Computed values

With DFT-r2SCAN, we obtain for Nb4CN3 (space group P3m1) a DOS within ~0.4 eV of EF of 0.396 states/eV per atom.
With HSE06@PBE, we obtain for ordered ZnS0.5Se0.5 (space group P-4m2, No. 115) (uniaxial [100] strain of -1.5%) a calculated smallest direct gap of 2.689 eV.
Calculations on NbTaS2F4 (space group P4/mmm, No. 123) with DFT-PBEsol yield an a-axis length of 4.051 Å, a c-axis lattice parameter of 9.344 Å, a mass per unit volume of 4.483 g/cc, a mean nearest-neighbor separation of 2.099 Å, a shortest bond length from Nb to its first coordination sphere of 2.026 Å and a d_max from Nb to its first coordination shell of 2.026 Å.
Calculations on In3BP4 (space group P-43m, No. 215) with GFN1-xTB (tight binding) yield a Hill shear modulus of 25.99 GPa, a VRH Young's modulus of 70.27 GPa, a c11 of 105.0 GPa, a c12 of 66.28 GPa, a c44 of 31.63 GPa and a ν (Hill average) of 0.352.